MnFe(110) (space group Pm-3m, No. 221), 3.9 Å film; MEAM (force field); surface energy: 1.72 J/m2
TiSnS<sub>4</sub> (space group P3m1, No. 156), In<sub>Sn</sub>, 1 in 4; PBE+D3(BJ); lattice constant a: 3.535 Å; lattice constant c: 11.31 Å; mean distance from the doped site to its 6 nearest neighbours: 2.580 Å; change in volume per atom: -1.272 %
GeSi<sub>13</sub> (space group R3m, No. 160), Ga<sub>Si</sub> (site 5 of 13), 7.69% Ga; PBE; lattice constant a: 3.880 Å; lattice constant c: 67.34 Å; mean distance from the doped site to its 4 nearest neighbours: 2.453 Å; change in volume per atom: 1.292 %
Fe3Sn, (0001) film, about 8 Å thick; PBEsol; lattice constant a: 5.351 Å; mean distance to the nearest neighbour: 2.498 Å; height between the outermost atoms: 6.966 Å
HfSSe, 2D slab; LDA; ionization energy: 5.79 eV
WPO5 (space group P4/nmm); r²SCAN; formation energy: -2.27 eV/atom
K2SnO3 (space group Pnma); SevenNet-0+D3(BJ) (machine-learned potential); formation energy: -1.77 eV/atom
technetium (space group Fm-3m, No. 225), Mo<sub>Tc</sub>, 1 in 27; PBE; lattice constant a: 3.873 Å; mean distance from the doped site to its 12 nearest neighbours: 2.764 Å; change in volume per atom: 0.397 %
L12 Fe<sub>3</sub>Pd(111), 6.4 Å film; PBEsol; surface energy: 2.18 J/m2
ordered Na<sub>0.5</sub>Li<sub>0.5</sub>BaCa<sub>2</sub>N (space group Amm2, No. 38); PBE (remark: doubtful: it includes the strain energy of another functional's geometry); energy of mixing from NaLiBa6N2 and NaLiCa6N2 in the P-6m2 structure: 12.63 meV/atom
CaHF (space group F-43m), (110) surface, 5.7 Å film; PBE (remark: doubtful: it includes the strain energy of another functional's geometry); surface energy: 0.56 J/m2
barium tellurite(001) (space group P2<sub>1</sub>/m, No. 11), 6.8 Å film; r²SCAN; surface energy: 0.19 J/m2
SnSSe (space group P-3m1, No. 164), 2D slab, 2 layers; LDA (remark: doubtful); ionization energy: 6.40 eV
AuCdSb (space group F-43m, No. 216), neutral Cd<sub>i</sub>, 24-atom cell; PBEsol; largest shift of a host atom: 0.117 Å
Ba<sub>2</sub>CaB<sub>2</sub>O<sub>6</sub>(100) (space group C2/m, No. 12), 12.6 Å film; PBEsol; electron affinity: 0.98 eV
A15 Nb<sub>3</sub>Ga; PBE; lattice constant a: 5.176 Å; vs expt.: a = 5.171 Å (Cr3Si type, annealed)